Simulation summary

r2SCAN+SOC predicts that MnPt5Si (P4/mmm) has an orbital moment of Mn for c-axis magnetisation of 0.030 μB and a local orbital moment on Mn for spin quantisation along the a axis of 0.034 μB. r2SCAN+SOC predicts that Ag2MnAlSe4 (I-4, tetragonal) has an orbital moment of Mn for c-axis magnetisation of 0.018 μB, an orbital moment of Se for c-axis magnetisation of 0.010 μB, a local orbital moment on Mn for spin quantisation along the a axis of 0.022 μB and a local orbital moment on Se for spin quantisation along the a axis of 0.011 μB.